Calculated properties

r2SCAN+rVV10 predicts that an unsupported (-111) nanosheet comprising 6 cationic layers of m-HfO2 (P21/c) (Sm-doped in the first subsurface cation layer, 2 Sm on Hf sites and 1 oxygen vacancy per 44 Å², unpassivated) (remark: not checked against measurements) has a mean CN_eff(Sm) of 7.1, a mean Sm–ligand bond length of 2.344 Å, a mean Bader charge qB of samarium of 2.13 e, a nearest-neighbor Sm–Sm distance of 3.66 Å, a d_min(Sm–V_O) of 3.44 Å and a mean bond-vector change far from the dopant atoms of 0.06 Å.